r2SCAN gives Ir at the Σ5 (310)[001] symmetric tilt grain boundary in bcc Mo (most stable site, one solute atom per 0.78 nm²) a minimum Ir-Mo distance from the solute of 2.54 Å, a Q_Bader(Ir solute) of -1.33 e and an iridium solute atomic volume from Voronoi analysis of 16.3 Å³.